Computed values

transition-state theory on rev-vdW-DF2//r2SCAN+rVV10 (no better than guessing on published processes) predicts that the initial uptake of hydridodimethylaluminium with no inhibitor on TiN(100) (bare) versus OH-terminated a-SiO2 at 4.1 per nm² (precursor pressure of 10 Pa) (remark: this method missed its lab check on sticking probabilities; first steps on ideal surfaces, not a film's selectivity; one patch of a glass that a learned potential made; the limits are for a further step that takes 1 s or no time; the slab has a lower form; this approach missed its lab check on selectivity; uptake on TiN(100) may be too high) has a lower limit of log10 of the uptake rate on TiN(100) over that on SiO2 at 350 °C of -3.3 and an upper limit of lg(R_TiN(100)/R_SiO2) at T = 350 °C of 0.0.

optB88-vdW//r2SCAN+rVV10 predicts that bis(acetylacetonato)dicarbonylruthenium adsorbed on a full inhibitor layer of acetic acid (bound by AcOH → C2H3O2* + ½ H2; 7.6 per nm²), less one molecule per cell, on bare Ru(0001) surface (in-plane cell area 1.57 nm²) (remark: not checked against measurements) has an energy of molecular adsorption, with negative values meaning bound of -1.10 eV.

transition-state theory on HSE06-D3(BJ)//r2SCAN+rVV10 gives the reaction O-H* + Ru(EtCp)2 → O-Ru(EtCp)* + EtCpH (Ru(EtCp)2 = bis(ethylcyclopentadienyl)ruthenium) at a full inhibitor layer of 3-hexyne (bound by hexyne + H* → C6H11*; 2.8 per nm²), less one molecule per cell, on wurtzite CoO(0001) with 5.7 bridging OH per nm² (a model of native cobalt oxide) (at a gas pressure of 10 Pa, in a 1.40 nm² simulation cell) (remark: not checked against measurements; with estimated vibrations) a log10(k/s⁻¹) from the adsorbed state at 250 °C of -16.6.

transition-state theory on HSE06-D3(BJ)//r2SCAN+rVV10 predicts that the reaction HfI4 → HfI4* (between the inhibitors) at a full inhibitor layer of (dimethylamino)trimethylsilane (bound by SiMe3(NMe2) + H* → SiC3H9* + C2H7N; 2.5 per nm²), less one molecule per cell, on amorphous HfO2 with 6.7 OH/nm² (at a gas pressure of 10 Pa, in a 1.19 nm² simulation cell) (remark: not checked against measurements; a higher saddle may lie on the way; a lower path may exist; from a constrained structure, not a true saddle; one patch of a glass that a learned potential made; the top may be a constrained point on the way into the layer; with estimated vibrations) has a log10 of the site-normalized net reaction rate in s⁻¹ at 150 °C, with competing channels neglected of 0.3 and a log10 of the site-normalized net reaction rate in s⁻¹ at 250 °C, with competing channels neglected of 2.7.

transition-state theory on optB88-vdW//r2SCAN+rVV10 gives the reaction [C6H6N]* + Si2Cl6 → Cl* + [C6H6N]Si(SiCl3)Cl2 at a full inhibitor layer of aniline (bound by aniline → C6H6N* + ½ H2; 5.4 per nm²) on bare Cu(111) (1.48 nm² cell, gas at 10 Pa) (remark: not checked against measurements; a higher saddle may lie on the way; a surface atom is drawn up, over an unknown barrier; an inhibitor lifts off the surface, over an unknown barrier; an unconfirmed saddle; with estimated vibrations) a log10 of the site-normalized net reaction rate in s⁻¹ at 250 °C, with competing channels neglected of -10.1, a log10 of the site-normalized net reaction rate in s⁻¹ at 400 °C, with competing channels neglected of -7.9 and a log10 of the site-normalized net reaction rate in s⁻¹ at 550 °C, with competing channels neglected of -6.4.

r2SCAN+rVV10 gives H2 adsorbed on a full inhibitor layer of methanethiol (bound by MeSH → CH3S* + ½ H2; 6.2 per nm²) on bare TiN(100) (1.78 nm² cell) (remark: this method missed its lab check on layers' densities and losses) an energy of molecular adsorption, with negative values meaning bound of -0.14 eV.

transition-state theory on rev-vdW-DF2//r2SCAN+rVV10 predicts that the reaction O-H* + Ta(NMe2)5 → O-Ta(NMe2)4* + HNMe2 (Ta(NMe2)5 = pentakis(dimethylamido)tantalum) on OH-terminated disordered RuO2 layer on Ru(0001) at 3.8 OH/nm², modelling native ruthenium oxide (at a gas pressure of 10 Pa, in a 1.57 nm² simulation cell) (remark: this method missed its lab check on sticking probabilities; a structure isn't fully relaxed; its electronic state is in doubt; one patch of a glass that a learned potential made) has a log10 of the site-normalized net reaction rate in s⁻¹ at 150 °C, with competing channels neglected of 4.1, a log10 of the site-normalized net reaction rate in s⁻¹ at 250 °C, with competing channels neglected of 4.1, a log10 of the site-normalized net reaction rate in s⁻¹ at 350 °C, with competing channels neglected of 4.0 and a log10 of the site-normalized net reaction rate in s⁻¹ at 450 °C, with competing channels neglected of 4.0.

transition-state theory on r2SCAN+rVV10 predicts that the reaction O-H* + Cu(hfac)2 → O-Cu(hfac)* + Hhfac (Cu(hfac)2 = bis(hexafluoroacetylacetonato)copper) at a full inhibitor layer of (dimethylamino)trimethylsilane (bound by SiMe3(NMe2) + H* → SiC3H9* + C2H7N; 2.8 per nm²) on amorphous SiO2 with 4.1 OH/nm² (at a gas pressure of 10 Pa, in a 1.45 nm² simulation cell) (remark: not checked against measurements; crowded by its periodic images; one patch of a glass that a learned potential made; the slab has a lower form; with estimated vibrations) has a log10 of the site-normalized net reaction rate in s⁻¹ at 150 °C, with competing channels neglected of -17.8, a log10 of the site-normalized net reaction rate in s⁻¹ at 250 °C, with competing channels neglected of -15.0 and a log10 of the site-normalized net reaction rate in s⁻¹ at 350 °C, with competing channels neglected of -13.0.

transition-state theory on r2SCAN+rVV10 gives the reaction MoCp2H2 → MoH(C5H5)2* + H* (MoCp2H2 = bis(cyclopentadienyl)dihydridomolybdenum) at a full inhibitor layer of bis(dimethylamino)dimethylsilane (bound by SiMe2(NMe2)2 → SiC4H12N* + C2H6N*; 1.3 per nm²) on bare W(110) surface (at a gas pressure of 10 Pa, in a 1.48 nm² simulation cell) (remark: not checked against measurements; from a constrained structure, not a true saddle; the inhibitors move aside, over an unknown barrier; the top may be a constrained point on the way into the layer; with estimated vibrations) a log10(k/s⁻¹) from the adsorbed state at 250 °C of -5.3.

r2SCAN+rVV10 predicts that the reaction N-H* + Cu(hfac)2 → N-Cu(hfac)* + Hhfac (Cu(hfac)2 = bis(hexafluoroacetylacetonato)copper) on non-crystalline Si3N4 with 4.3 surface NH2 and 4.3 surface NH per square nanometer (in-plane cell area 2.33 nm²) (remark: this method missed its lab check on barriers; an unconfirmed saddle; its edge-sharing tetrahedra may be unusually reactive; one patch of a glass that a learned potential made; the saddle may be that of another motion; the slab has a lower form) has a transition-state energy relative to the separated reactants of -0.31 eV.

transition-state theory on optB88-vdW//r2SCAN+rVV10 predicts that the reaction Ru(EtCp)2 → C14H17Ru* + H* (by C-H scission; Ru(EtCp)2 = bis(ethylcyclopentadienyl)ruthenium) at a full inhibitor layer of butylphosphonic acid (bound by BuPO3H2 + OH* → PC4H10O3* + H2O; 3.4 per nm²) on native oxide of molybdenum, modeled as amorphous MoO3 with 4.1 OH per nm² (at a gas pressure of 10 Pa, in a 1.46 nm² simulation cell) (remark: not checked against measurements; a structure isn't fully relaxed; from a constrained structure, not a true saddle; one patch of a glass that a learned potential made; the product can fall back, so it assumes a further step that takes 1 s; with estimated vibrations) has a log10 of the site-normalized net reaction rate in s⁻¹ at 150 °C, with competing channels neglected of -20.0, a log10 of the site-normalized net reaction rate in s⁻¹ at 250 °C, with competing channels neglected of -16.3 and a log10 of the site-normalized net reaction rate in s⁻¹ at 350 °C, with competing channels neglected of -14.6.

optB88-vdW//r2SCAN+rVV10 predicts that the reaction Ru(dmbd)(CO)3 → Ru(dmbd)(CO)2* + CO (Ru(dmbd)(CO)3 = tricarbonyl(2,3-dimethylbutadiene)ruthenium) on amorphous InGaZnO4 with 6.9 OH/nm² (in-plane cell area 1.16 nm²) (remark: not checked against measurements; one patch of a glass that a learned potential made; the slab has a lower form) has a ΔEr for forming the adsorbed products from the non-interacting reactants of -0.07 eV, an overall reaction energy, separated reactants to separated products of 0.30 eV and a by-product desorption energy of 0.36 eV.

ωB97M-V//r2SCAN+rVV10 gives the reaction O-H* + Hf(NMe2)4 → O-Hf(NMe2)3* + HNMe2 (Hf(NMe2)4 = tetrakis(dimethylamido)hafnium) at a full inhibitor layer of (dimethylamino)trimethylsilane (bound by SiMe3(NMe2) + H* → SiC3H9* + C2H7N; 3.4 per nm²), less one molecule per cell, on (2×1)-reconstructed Si(100) with each dimer capped by one OH and one H (OH groups all on the same side of the row) (in-plane cell area 1.18 nm²) (remark: not checked against measurements) a ΔEr for forming the adsorbed products from the non-interacting reactants of -1.88 eV and an overall reaction energy, separated reactants to separated products of -1.70 eV.

transition-state theory on r2SCAN+rVV10 gives the reaction butanal → butanal* (bound by its C and its O, with one of the surface's OH pulled off it and onto the C in the product's settled form) on amorphous Al2O3 with 7.2 OH/nm² (at a gas pressure of 10 Pa, in a 1.11 nm² simulation cell) (remark: this method missed its lab check on sticking probabilities; includes a surface proton's move; one patch of a glass that a learned potential made; the product can fall back, so it assumes a further step that takes 1 s; the slab has a lower form) a log10 of the site-normalized net reaction rate in s⁻¹ at 150 °C, with competing channels neglected of -5.6, a log10 of the site-normalized net reaction rate in s⁻¹ at 250 °C, with competing channels neglected of -6.3, a log10 of the site-normalized net reaction rate in s⁻¹ at 350 °C, with competing channels neglected of -7.7 and a log10 of the site-normalized net reaction rate in s⁻¹ at 450 °C, with competing channels neglected of -8.7.